1. LaPtGa₂Al(100) surface (#44), 17.0 Å thin film: DFT (PBEsol) calculated electronic band gap 0.00 eV
2. TlHgInBr6 (P312): DD-RSH-CAM calculated electronic band gap 3.76 eV
3. NbNi₂, (001)-cut slab, ~11 Å thick, indexed on the ordered crystal's axes: r2SCAN meta-GGA calculated electronic band gap 0.00 eV
4. Zr₄NiGa (#124): HSE06 hybrid DFT calculated electronic band gap 0.00 eV
5. Ni2AgSn4 (R-3m): HSE06 hybrid DFT calculated electronic band gap 0.00 eV
6. CaNb₂Ir₂ (#139): r2SCAN meta-GGA calculated electronic band gap 0.00 eV
7. SrAgBiSe₃(010) surface (#11), 8.4 Å thin film: r²SCAN+D3(BJ) calculated electronic band gap 1.63 eV
8. DyAl₃, (111)-cut slab, roughly 7 Å in thickness, outermost Dy sites occupied by La: HSE06 hybrid DFT calculated electronic band gap 0.00 eV